Computed values

* SrY2S4 (space group Pnma): r2SCAN energy above hull (E_hull) 0.0 meV/atom, E_coh per atom 5.58 eV/atom, ρ 3.79 g/cm3; vs experimental value: density = 3.82 g/cm³ (orthorhombic, X-ray density)
* bixbyite indium sesquioxide, Al-Mg pair (Al_In–Mg_In): HSE06 (remark: shallow levels aren't counted) lowest stable charge state -1 e